{"formula": "hydrogenated amorphous silicon carbonitride (SiCN:H) with 21% H (modelled as Si46N32C26H28)", "case": "one triplet O2 molecule", "xc": "PBE0-D3(BJ) on r2SCAN+rVV10 geometries", "remark": "not checked against measurements; the glass is a bond-switching model; the search can miss sites where the gas takes an electron or reacts; for the intact gas, which may also react with the glass; in some cells the gas is partly an ion, which semilocal DFT favours, or some of the gas's spin passes to the glass, or another electronic state may be lower", "solution energy at the most stable site (relative to the free gas, negative if bound, median of 5 cells) [eV]": -0.13}
{"formula": "clean Cu(111) surface", "case": "(cyclopentadienyl)tris(dimethylamido)hafnium adsorbed on a full inhibitor layer of butylamine (bound by BuNH2 → C4H10N* + ½ H2; 6.1 per nm²), 10 Pa gas pressure, 1.48 nm² cell", "xc": "transition-state theory on rev-vdW-DF2//r2SCAN+rVV10", "remark": "not checked against measurements; with estimated vibrations", "common logarithm of the fraction of sites occupied by the intact molecule at equilibrium at 250 °C, disregarding reactions": -12.0}
{"formula": "cubic yttrium oxide", "sg": "Ia3̄", "case": "v_O defect, charge -1, spin 1/2, about C1 symmetry, nucleus: Y with 6 O at 2.24 to 2.38 Å, 3.9 Å from the atom with the most spin", "xc": "PBEsol on HSE06 geometries", "remark": "hardly checked against measurements for such a metal; the orbital term is left out, and may be large; the isotropic part lacks core polarization", "isotropic hyperfine constant a of yttrium-89 [MHz]": -9.41, "axial component b of the ⁸⁹Y hyperfine tensor (where A∥ = a + 2b) [MHz]": -1.58}
{"formula": "first intermediate in the aqueous cleavage of the Si-N bond of Si(NH2)2F-NHSiH3 (a cluster model of silicon nitride) by HO2⁻ (keeping its O-O bond)", "case": "3 further explicit waters, etchant at 1 mol/L, associative path; at this point: adduct", "xc": "ωB97M-V/SMD//B3LYP-D4", "Si-N WBO (bond to leaving group)": 0.71, "intrinsic atomic orbital (IAO) charge on the Si center [e]": 1.77, "IAO charge q(N) of the leaving atom [e]": -1.19, "WBI(Si–O, new bond)": 0.47}
{"formula": "amorphous multicomponent oxide with In, Ga and Zn cations in a mole ratio of 1:3:2", "case": "Zn atom (bonded to 4 O; 3.17 Å from the defect) at an O vacancy holding one H (charge -1; as H on metal; the missing O was bonded to 2 In, 1 Ga and 1 Zn; nearest metals In at 2.0 Å, In at 2.2 Å, Ga at 2.2 Å, Zn at 2.3 Å and Ga at 3.5 Å)", "xc": "HSE06 on r2SCAN geometries", "remark": "such values missed their lab check; a learned potential made the glass; metals trap two of the electrons, and in HSE06 such forms are almost never as stable as charge +1", "zinc-67 quadrupolar coupling C_Q [MHz]": 24.1}
{"formula": "the reaction SiF2N(CH3)2* → SiFN(CH3)2* + F* on Ru/Si-terminated CsCl-type RuSi(110)", "xc": "optB88-vdW//rev-vdW-DF2", "remark": "not checked against measurements", "energy change of the surface reaction, each species adsorbed on its own [eV]": 0.66}
{"formula": "the gas-phase reaction Fe(triaz)3 → Fe(triaz)2 + triaz", "case": "triaz: 1,3-diisopropyltriazenido", "xc": "a collision-limit estimate on ωB97M-V//PBE0-D3(BJ)", "remark": "not checked against measurements; the functionals disagree widely; a ground state's spin is unsure", "common logarithm of an upper bound on the high-pressure-limit rate constant in s⁻¹ at 200 °C": 4.7, "common logarithm of an upper bound on the high-pressure-limit rate constant in s⁻¹ at 300 °C": 8.3, "common logarithm of an upper bound on the high-pressure-limit rate constant in s⁻¹ at 400 °C": 10.8}
{"formula": "baddeleyite-type hafnium oxide", "case": "C_O-v_O, charge -1, spin 1/2, on the O site with 4 Hf at a mean 2.20 Å and the O site with 3 Hf at a mean 2.08 Å, about C1 symmetry, nucleus: O with 4 Hf at 2.10 to 2.26 Å, 2.1 Å from the atom with the most spin", "xc": "PBEsol on HSE06 geometries", "isotropic ¹⁷O hyperfine constant A_iso [MHz]": -7.63, "uniaxial hyperfine constant b of the oxygen-17 nucleus (A∥ = a + 2b) [MHz]": -1.62, "¹⁷O quadrupole coupling constant [MHz]": -0.78, "∫(ρ↑ − ρ↓) dV over the atom's Voronoi cell [electrons]": 0.012}
{"formula": "slab of Si₀.₅Ge₀.₅(100) with OH and H bonded to the Si and Ge atoms of each dimer, respectively, on alternating sides of the row", "case": "etch step (*Ge)(*GeH)(*Si)Si(OH) + HF(g) → (*GeH)(*Si)SiF(OH) + *GeH (HF breaking the Si-Ge back bond), reacting Si initially bonded to O (1.66 Å), Si (2.36 Å), Ge (2.39 Å) and Ge (2.47 Å), breaking the 2.39 Å bond, cell area 1.22 nm²", "xc": "RPBE//r2SCAN+rVV10", "remark": "not checked against measurements; one random arrangement of the alloy", "ΔE_ads prior to reaction (< 0 when bound) [eV]": -0.32, "ΔE (separated reactants → product) [eV]": -0.19}
{"formula": "the aqueous cleavage of the Si-C bond of Si(OH)3-CH(SiH3)2 (a cluster model of SiC or SiCO) by F⁻", "case": "3 further explicit waters, etchant at 1 mol/L, associative path", "xc": "B3LYP-D4/C-PCM", "remark": "this method missed its lab check", "Gibbs free energy rise ΔG (25 °C, between the two barrier-defining points of ωB97M-V) [kJ mol⁻¹]": 126.5}
{"formula": "Ir(CH₂CHCH₂)(CO)₂(ads) → Ir(CO)₂(ads) + CH₂CHCH₂(ads) on mixed-terminated (Al/Ir) IrAl(110)", "xc": "optB88-vdW//rev-vdW-DF2", "remark": "the same calculation in rev-vdW-DF2 missed its lab check", "activation energy from the adsorbed reactant [eV]": 0.81}
{"formula": "dissociative (e,2e) reaction of gas-phase PtO₂ leading to neutral PtO and the O⁺ ion", "xc": "CCSD(T)//ωB97X-D3(BJ)", "remark": "not checked against measurements; some of this molecule's thresholds have a large triples correction", "minimum energy thermochemically required for the reaction at 0 K [eV]": 18.70}
{"formula": "beta-silicon carbide", "case": "W_C defect", "xc": "HSE06 hybrid DFT", "zero-phonon transition energy for hole capture by the q = +1 defect [eV]": 1.35, "structural relaxation energy after a defect of charge +1 captures a hole [eV]": 0.36, "avg. phonon energy (h⁺ capture at q = +1) [meV]": 68, "lower limit of the Huang-Rhys parameter for hole capture at q = +1": 5.2, "classical activation barrier to radiationless hole capture at a centre of charge +1 [eV]": 0.69, "emission peak energy for radiative hole capture in charge state +1 [eV]": 0.99}
{"formula": "the gas-phase dissociative ionization e⁻ + MnH(CO) → MnH + CO⁺ + 2 e⁻", "xc": "CCSD(T)//ωB97X-D3(BJ)", "remark": "not checked against measurements; spin-contaminated; a ground state's spin is unsure", "minimum energy thermochemically required for the reaction at 0 K [eV]": 14.48}
{"formula": "amorphous In-Ga-Zn oxide (In:Ga:Zn = 2:1:1)", "case": "O atom (bonded to 2 Ga and 1 Zn at 1.83 to 2.03 Å), defect-free, quenched sample 7", "xc": "r2SCAN with semicore states", "remark": "such values missed their lab check; a learned potential made the glass", "¹⁷O quadrupolar coupling constant C_Q [MHz]": -4.20}
{"formula": "the product complex of the gas-phase silylation Mo(N(CH3)2)4 + SiH4 → Mo(N(CH3)2)3(SiH3) + HN(CH3)2", "case": "singlet", "xc": "PW6B95-D3(BJ)//ωB97X-D3(BJ)", "remark": "not checked against measurements", "ΔH(298 K) relative to separated reactants [kJ mol⁻¹]": 20.0}